Crystal & Symmetry & System & Method & Electron work function [eV] \\
\hline
Sc$_3$Hf$_2$N$_4$ & C2/m, No. 12 & (001) surface, 13.4 Å thick & GGA-PBEsol & 3.70 \\